Calculated properties

When Sr(NO3)2 (space group Fdd2) is calculated with r²SCAN, the mean net atomic charge of Sr from Bader analysis is 1.74 e, the mean net atomic charge of N from Bader analysis is 0.92 e and the mean net atomic charge of O from Bader analysis is -0.60 e.
When VMn2Zn (space group P4/mmm) is calculated with r²SCAN, the cell volume per atom is 13.7 A^3/atom.